DFT results

At the PET-OMAD-S (machine-learned potential) level, GeSi2 in I-4m2 (+1% uniaxial strain parallel to [001]) (remark: without LO-TO splitting) shows a highest optical phonon frequency at Γ of 471 1/cm.
At the PET-MAD-S 1.6 (machine-learned potential) level, Ag3Bi2ScSe6 in P-3m1 (remark: without LO-TO splitting) shows a highest optical phonon frequency at Γ of 242 1/cm.